First-principles data

When Ru3PtNiAl5 in P4mm (+3% shear strain between [001] and [100]) is calculated with optPBE-vdW, the electronic density of states near the Fermi level (within about 0.2 eV) is 0.407 states/eV per atom.
When TiMnFe4 in F-43m (+1.12% shear strain between [001] and [110]) is calculated with r²SCAN (remark: doubtful), the electronic density of states near the Fermi level (within about 0.2 eV) is 0.426 states/eV per atom, the spin polarization P close to the Fermi level is 38.86 % and the largest atomic spin magnetic moment is 3.599 Bohr magnetons.
We ran TPSS on B2 NiTi (at 4 GPa) and found that its electronic density of states near the Fermi level (within about 0.2 eV) is 1.354 states/eV per atom and its average vF is 3.499 10⁵ m/s.
When Cd4SnS3Se2 in I4/mmm (at 1 GPa) is calculated with revTPSS, the electronic density of states near the Fermi level (within about 0.2 eV) is 0.104 states/eV per atom.